compound  space group  theory  remark  ΔE_f [eV per atom]
Al2PCl  Pmn2_1, orthorhombic  MACE-MPA-0 (machine-learned potential)  -  -0.6
Ge9Si  R3m, rhombohedral  PW91  doubtful: it includes the strain energy of another functional's geometry  0.0
KSbO2S  P4mm  DFT-PBEsol  -  -1.0
Nb3Mg  Fm-3m, cubic  PET-OMAD-S (machine-learned potential)  -  0.2
PbTlI3  Pm-3m, cubic  PET-MAD-S 1.6 (machine-learned potential)  -  -0.8
Al4NPAs2  Pmm2, orthorhombic  SevenNet-0 (machine-learned potential)  doubtful: it includes the strain energy of another functional's geometry  -0.1
Sc2O2Se  I4/mmm  SevenNet-0 (machine-learned potential)  -  -2.9
Rb3NbSe4  I-42m  DFT-PBE  -  -1.1
MgCoTi4O8  F-43m  DFT-PBEsol  -  -2.7
ScBa2Cu3O7  Pmmm  DFT-r2SCAN  -  -2.0
MgBaSeTe  R3m, rhombohedral  DFT-PBE  -  -1.4
Sn2CdS3  P-3m1  DFT-PBEsol  -  -0.5